Simulation summary

At the PBEsol level, a (100)-oriented surface of tetragonal SrRuRhP2 (space group I-4m2) (5.9 Å thick) shows a surface formation energy of 1.6 J/m².
According to PET-OMat-S (machine-learned potential), the (100) surface of BaIrPtGa2 (space group P4/nmm) (8.7 Å film) has a surface formation energy of 0.9 J/m².
At the HSE06 level, a (11-20)-oriented surface of rhombohedral ZrHgS2 (space group R-3m) (3.6 Å thick) shows a surface formation energy of 0.4 J/m².
According to r2SCAN, a (010)-oriented surface of orthorhombic TiCoNi2Al2 (space group Cmmm) (18.6 Å thick) has a surface formation energy of 1.5 J/m².
At the PET-OMat-S (machine-learned potential) level, a (0001)-oriented surface of rhombohedral Nb2O3 (space group R-3) (9.6 Å thick) shows a surface formation energy of 1.6 J/m².
At the rVV10+SOC level, a (100)-oriented surface of orthorhombic RuFeSi (space group Cmcm) (5.7 Å thick) (remark: doubtful: it includes the strain energy of another functional's geometry) shows a surface formation energy of 2.5 J/m².
At the vdW-DF3-opt1 level, the (110) surface of ScHfRuCo (space group F-43m) (8.9 Å film) (remark: doubtful: it includes the strain energy of another functional's geometry) shows a surface formation energy of 2.3 J/m².
At the PET-MAD-S 1.6 (machine-learned potential) level, a (101)-oriented surface of tetragonal Hf5AlPb2 (space group I4/mcm) (12.3 Å thick) shows a surface formation energy of 1.7 J/m².
At the MACE-MPA-0 (machine-learned potential) level, a (100)-oriented surface of tetragonal MnRh2Sb (space group I4/mmm) (8.2 Å thick) shows a surface formation energy of 1.2 J/m².
According to PBEsol, a (001)-oriented surface of monoclinic Ti3Ta2C4 (space group C2/m) (6.5 Å thick) has a surface formation energy of 2.9 J/m².
At the MEAM (force field) level, a (101)-oriented surface of tetragonal Cr2Co (space group I4/mmm) (9.4 Å thick) shows a surface formation energy of 2.0 J/m².
According to HSE06, a (110)-oriented surface of orthorhombic LiCN (space group Pnma) (10.1 Å thick) has a surface formation energy of 0.2 J/m².